Pt2GaSi (P21/m), (001) facet, 12.5 Å thick layer / LDA / electronic density of states near the Fermi level (within about 0.2 eV) 0.333 states/eV per atom